DFT-r2SCAN predicts that a neutral missing F atom (site 3 of 3) in NiCuSrF6 (C2) (supercell size: 27 atoms) has a displacement d_max of the most displaced host atom of 0.315 angstrom.

DFT-r2SCAN gives the neutral Sr self-interstitial in RhSr3N3 (P6_3/m) (supercell size: 28 atoms) a displacement d_max of the most displaced host atom of 0.514 angstrom.

DFT-r2SCAN gives a neutral interstitial He atom in ZrLiCsF6 (P312) (supercell size: 27 atoms) a displacement d_max of the most displaced host atom of 0.039 angstrom.

DFT-r2SCAN predicts that a neutral He interstitial in Mg2Pt5Sb (Pbam) (32-atom cell) has a displacement d_max of the most displaced host atom of 0.554 angstrom.